Crystal & Symmetry & Functional & Remark & Alloy formation enthalpy from the Pm parent compounds Cd2Hg2SeS2Te and Zn2Hg2SeS2Te [meV per atom] \\
\hline
monoclinic ZnCdHg2SeS2Te & Pm & WC & doubtful: it includes the strain energy of another functional's geometry & 1.860 \\